DFT results

1. Ti8Co15Si8 in F-43m, elements: metals: DFT-r2SCAN minimum anti-site pair energy 2.40 eV
2. Hf2N2Te in P2_1/m, elements: metals: DFT-r2SCAN (remark: another defect is cheaper) minimum anti-site pair energy 11.11 eV
3. SrPtO3 in Pnma, elements: metals: DFT-r2SCAN minimum anti-site pair energy 3.30 eV
4. epsilon-FeSi in P2_13: DFT-r2SCAN minimum anti-site pair energy 2.26 eV
5. CoAsS in P2_13: DFT-r2SCAN minimum anti-site pair energy 4.60 eV
6. Sc3ZnN in Pm-3m, elements: metals: DFT-r2SCAN minimum anti-site pair energy 4.38 eV
7. Nd2MgNi2 in P4/mbm, elements: metals: DFT-r2SCAN minimum anti-site pair energy 1.25 eV
8. YRuSi2 in Cmcm, elements: metals: DFT-r2SCAN minimum anti-site pair energy 1.75 eV
9. LaSi in Cmcm, elements: metals: DFT-r2SCAN minimum anti-site pair energy 5.11 eV
10. Co3B in Pnma: DFT-r2SCAN (remark: another defect is cheaper) minimum anti-site pair energy 2.30 eV
11. SrZnAsH in P4/nmm: DFT-r2SCAN minimum anti-site pair energy 3.48 eV
12. LaSi2 in P6/mmm, elements: metals: DFT-r2SCAN minimum anti-site pair energy 5.08 eV
13. Ag3NbTe4 in P-43m, elements: metals: r2SCAN+rVV10 minimum anti-site pair energy 2.41 eV
14. ReAs in P2_13, elements: metals: DFT-r2SCAN minimum anti-site pair energy 2.40 eV
15. WCo6Pt in Amm2, elements: metals: DFT-r2SCAN minimum anti-site pair energy -0.80 eV
16. HgZnO2 in R-3m, elements: metals: DFT-r2SCAN minimum anti-site pair energy 1.61 eV
17. LaCo5Si3 in Cmcm: DFT-r2SCAN minimum anti-site pair energy 1.81 eV
18. SrTa2Se4 in Pbcm, elements: metals: r2SCAN+rVV10 minimum anti-site pair energy 6.66 eV
19. RaSmCdPSe2 in Pnma: r2SCAN+rVV10 minimum anti-site pair energy 2.10 eV
20. NbPtAl in F-43m, elements: metals: DFT-r2SCAN minimum anti-site pair energy 3.51 eV
21. TiGe in I4_1/amd, elements: metals: DFT-r2SCAN minimum anti-site pair energy 3.78 eV
22. YCo in Pnma: DFT-r2SCAN (remark: another defect is cheaper) minimum anti-site pair energy 3.13 eV
23. SrCd2As2 in P-3m1, elements: metals: DFT-r2SCAN minimum anti-site pair energy 2.49 eV
24. InAlO2 in R-3m, elements: metals: DFT-r2SCAN minimum anti-site pair energy 3.52 eV